{"compound": "tetragonal SrPt2Ge2", "space_group": "No. 139", "method": "r2SCAN meta-GGA", "mean Bader charge (Sr) [e]": 1.44, "mean Bader charge (Pt) [e]": -0.99, "mean Bader charge (Ge) [e]": 0.27}
{"compound": "orthorhombic La2Zn2Al", "space_group": "No. 65", "method": "r2SCAN meta-GGA", "mean Bader charge (La) [e]": 1.18, "mean Bader charge (Zn) [e]": -0.80, "mean Bader charge (Al) [e]": -0.78}
{"compound": "monoclinic Fr2Li3At5", "space_group": "No. 12", "method": "r²SCAN+rVV10", "mean Bader charge (Fr) [e]": 0.80, "mean Bader charge (Li) [e]": 0.90, "mean Bader charge (At) [e]": -0.86}
{"compound": "triclinic C16H21ClNRu", "space_group": "No. 2", "method": "r²SCAN+rVV10", "mean Bader charge (N) [e]": -1.14, "mean Bader charge (H) [e]": 0.06, "mean Bader charge (Ru) [e]": 0.94, "mean Bader charge (C) [e]": -0.03, "mean Bader charge (Cl) [e]": -0.67}